Computed values

La2Al2Pb3Ge [P3m1], -1.6% uniaxial strain along [11-20]; DFT-HSE06; density of states within about 0.2 eV of the Fermi energy: 0.418 states/eV per atom; strain energy: 1.260 meV atom⁻¹; uniaxial stress (tension positive): -0.611 GPa
bismuth oxytelluride [#139], uniaxial strain ε = +1% along [110]; MN12-SX; calculated band gap: 0.50 eV
MnFe3In4 [P4/mmm]; r2SCAN+rVV10 (remark: doubtful: it relaxed to a cell whose proportions differ from the given one's by over 8%); aggregate compressional wave velocity V_P: 4.329 km s⁻¹; aggregate shear-wave velocity V_S: 2.372 km s⁻¹; θ_D from elastic constants: 306.5 K
FeBi2F8 [C2/m], +1% biaxial strain in the (001) plane; DFT-PBEsol; largest single-site spin moment (m_max): 3.432 μ_B; strain energy: 0.925 meV atom⁻¹; avg. in-plane stress (+ = tension): 1.002 GPa
AlGa3La4O12 [#2]; DFT-PBEsol; formation enthalpy: -2.93 eV atom⁻¹
BaGa2Se2Te2 [Cccm]; DFT-PBEsol; hole conductivity effective mass (directional harmonic mean): 0.566 m_e; polycrystalline shear modulus in the Voigt-Reuss-Hill approximation: 15.54 GPa; Hill Young's modulus E_H: 39.10 GPa; ν (Hill average): 0.258; aggregate compressional wave velocity V_P: 3.025 km s⁻¹
ordered Mg0.25Cd0.75Te [#115]; r2SCANh; calculated band gap: 2.15 eV
Ni5PbSi [#123], keeping the Ni5GeSi lattice; DFT-r2SCAN; average nearest-neighbor distance: 2.300 Å; mean Pb-site bond distance (CN = 12): 2.566 Å